First-principles data

Formula; Case; Method; Remark; Result
OH-terminated amorphous SiO2 (4.1 OH nm⁻²); reaction O-H* + AsH3 → O-AsH2* + H2, 1.45 nm² supercell; r2SCAN+rVV10; "one patch of a glass that a learned potential made; the slab has a lower form"; "H-H separation at the saddle point (bond formed in the reaction) 0.82 Å; dTS(As–O) of the bond formed in the reaction 2.27 Å; O–H separation at the saddle point for the bond that breaks 1.68 Å; As–H separation at the saddle point for the bond that breaks 1.89 Å; lower limit on the imaginary-mode wavenumber at the TS 627 cm⁻¹"
NH2 on clean GaAs(110); molecular adsorbate, areal density 0.74 nm⁻²; r2SCAN+rVV10; -; "net Bader charge of the adsorbate -0.52 e; change in vacuum level on adsorption -0.13 eV; adsorbate magnetic moment, Hirshfeld spin analysis, magnitude 0.05 μB"